First-principles data

r2SCAN+rVV10 gives the band of the O-H stretch of weakly hydrogen-bonded OH bonded to Si (one mode per cell) at the reacting site after the step O-MoCl4* + H2S → O-MoCl3(SH)* + HCl (earlier: MoCl5 binds at O-H and loses Cl as HCl) on α-cristobalite SiO2(101) with 4.9 single silanols per nm² (1.6 nm² cell) (remark: such values missed their lab check in r2SCAN+rVV10; the product may have lower forms) a vibrational frequency in the harmonic approximation of 3685 cm⁻¹ and a harmonic freq. (deuterated, H → D) of 2684 cm⁻¹. RPBE at r2SCAN's lattice predicts that a pair made of nitrogen at the oxygen position and nitrogen at the oxygen position in rutile SnO₂ (P4₂/mnm, no. 136) (charge -1, Cs but nearly C2h symmetry, local vibrational mode: the highest of 2, mainly a stretch of Sn-N) (remark: its lab check passed, but had no case like this) has a vibrational frequency in the harmonic approximation of 796 cm⁻¹. rev-vdW-DF2 gives the band of the symmetric Mo-O stretch of O bonded to C and two Mo (mixed with the skeletal bend at O bonded to C and two Mo; one mode per cell) at the reacting site after the step OMe* → H2C=O* + H* (earlier: OMe is adsorbed alone) on pristine Mo(110) slab (cell area 1.1 nm²) (remark: such values missed their lab check in r2SCAN+rVV10; the product may have lower forms) a vibrational frequency in the harmonic approximation of 469 cm⁻¹. DFT (PBEsol) gives the band of the bend of CH bonded to two C (the 5th highest in wavenumber of 9 such; 2 modes per cell) at the reacting site after the step O-H* + SiPh(OMe)3 → O-SiPh(OMe)2* + MeOH on hydroxylated α-Al₂O₃(0001) surface with 15.3 bridging OH groups per nm² (cell area 1.4 nm²) (remark: such values missed their lab check in r2SCAN+rVV10; the product may have lower forms) a harmonic band position averaged over modes with intensities as weights of 968 cm⁻¹. rev-vdW-DF2 predicts that the band of the Si-N stretch of NH2 bonded to Mo and Si (one mode per cell) at the reacting site after the step Mo(CO)6 → Mo(CO)5* + CO on β-Si3N4(0001) with 6.0 NH2 and 6.0 NH per nm² (1.5 nm² cell) (remark: such values missed their lab check in r2SCAN+rVV10; the product may have lower forms) has a vibrational frequency in the harmonic approximation of 758 cm⁻¹. r2SCAN meta-GGA predicts that a pair made of silicon at the lanthanum position and strontium at the lanthanum position in hexagonal La₂O₃ (P3̄m1, no. 164) (charge -2, C1 symmetry, local vibrational mode: the 2nd highest of 2, mainly a stretch of O-Si) (remark: its lab check passed, but had no case like this; the structure may be metastable in r2SCAN) has a vibrational frequency in the harmonic approximation of 678 cm⁻¹, a wavenumber ν̃ in the harmonic approximation (Si-30 replacing Si-28 on the defect's Si site) of 670 cm⁻¹ and a harmonic vibrational frequency with ¹⁸O substituted for ¹⁶O at an O site 1.72 Å from the defect Si atom of 657 cm⁻¹. rev-vdW-DF2 gives the band of the rock of CH2 bonded to C and Ru (mixed with the skeletal bend at CH bonded to two C, Pt and Ru; Ru-C stretch of CH bonded to two C, Pt and Ru; the lower in wavenumber of 2 such; one mode per cell) at the reacting site after the step Pt(MeCp)Me3 → C9H15Pt* + H* (Pt(MeCp)Me3 dissociates at a C-H bond of the ring's methyl) on bare Ru(0001) (1.0 nm² cell) (remark: such values missed their lab check in r2SCAN+rVV10; the product may have lower forms) a vibrational frequency in the harmonic approximation of 316 cm⁻¹. HSE06 at r2SCAN's lattice predicts that a pair made of aluminum at the silicon position and a carbon antisite on the silicon site in 3C-SiC (3C polytype, charge -1, Cs symmetry, local vibrational mode: the highest of 4, mostly of atoms other than the defect's C, in a phonon gap) (remark: its lab check passed, but had no case like this) has a vibrational frequency in the harmonic approximation of 717 cm⁻¹. DFT (PBEsol) gives the band of the Si-O stretch of O bonded to Ga and Si (mixed with the Ga-O stretch of O bonded to Ga and Si; one mode per cell) at the reacting site before the step O-H* + O-SiH3* → (O)2SiH2* + H2 (earlier: SiH3(NiPr2) binds at O-H and loses NiPr2 as HNiPr2) on OH-terminated amorphous InGaZnO₄ (6.9 OH nm⁻²) (cell area 1.2 nm²) (remark: such values missed their lab check in r2SCAN+rVV10; one small patch, and a learned potential made the glass) a vibrational frequency in the harmonic approximation of 981 cm⁻¹. HSE06 hybrid DFT predicts that a pair made of a substitutional carbon impurity and a substitutional nitrogen impurity in diamond-cubic Ge (at the measured lattice, charge -1, C3v symmetry, local vibrational mode: the 3rd highest of 3, shared by the defect's N and C) (remark: the cell may be too small) has a vibrational wavenumber in the harmonic approximation using a cell with 64 sites and a single k point of 325 cm⁻¹. DFT (PBEsol) gives the band of the bend of OH bonded to two Zr (the higher in wavenumber of 2 such; one mode per cell) at the reacting site before the step O-H* + O-HfCl3* → (O)2HfCl2* + HCl (earlier: HfCl4 binds at O-H and loses Cl as HCl) on hydroxylated monoclinic ZrO2(-111), with 4.5 bridging OH per nm² (1.3 nm² cell) (remark: such values missed their lab check in r2SCAN+rVV10) a vibrational frequency in the harmonic approximation of 808 cm⁻¹. r2SCAN+rVV10 predicts that the band of the bend of OH bonded to Hf (one mode per cell) at the reacting site before the step O-H* + MoF6 → O-MoF5* + HF on hydroxylated monoclinic HfO2(-111), with 2.3 terminal OH and 2.3 bridging OH per nm² (1.3 nm² cell) (remark: such values missed their lab check in r2SCAN+rVV10; other bonds also changed, which the equation doesn't show) has a vibrational frequency in the harmonic approximation of 692 cm⁻¹.